Simulation summary

When the aqueous cleavage of the Ge-Ge bond of Ge(OH)2F-GeH3 (a cluster model of germanium) by HF2⁻ (3 further explicit waters, etchant at 1 mol/L, associative path) is calculated with LC-ωPBE-D3(BJ)/SMD//B3LYP-D4 (remark: this method missed its lab check; the vibrations don't confirm a saddle), the ΔG‡(TS1) vs. separated reactants (Ge–F formation, 25 °C) is 31.9 kJ mol⁻¹.